First-principles data

Within r2SCAN+rVV10, bis(cyclopentadienyl)cobalt adsorbed on methylated a-SiO₂ slab modeling SiOCH, bearing 2.8 Si-CH₃ groups and 1.4 OH groups per nm² (slab cell with a surface area of 1.45 nm²) (remark: one patch of a glass that a learned potential made; the slab may have a lower form) is found to have a minimum Co(molecule)–H(surface) distance of 2.72 Å and a Bader net charge of the adsorbate of 0.03 e.